Calculated properties

r2SCAN predicts that TiFe8Ru2Si9 (space group R-3m) (spin-orbit: if heavy) has a logarithmic moment ω_log of the Eliashberg spectral function at the r2SCAN level, after any spin-orbit correction of 19.9 meV and a λ⟨ω²⟩ (r2SCAN, with any SOC correction) of 90 meV².
r2SCAN predicts that NbTc2Ge (space group Fm-3m) has a formation enthalpy of -0.32 eV/atom.